Within MACE-MPA-0 (machine-learned potential), PbGeZrTiO6 in Pmm2 (remark: doubtful: it relaxed to a cell whose proportions differ from the given one's by over 8%) is found to have a lowest optical phonon at the zone centre (negative if imaginary) of -79.74 cm⁻¹.